Calculated properties

diffusion of the pair of substitutional Ag and a vacancy on Si sites along the (211) twin boundary in C11b WSi2 was studied in RPBE (remark: not checked against measurements; may be too low, as the bulk's cell is small), where its segregation energy from the same defect in bulk WSi2 (negative if bound) equals -2.44 eV.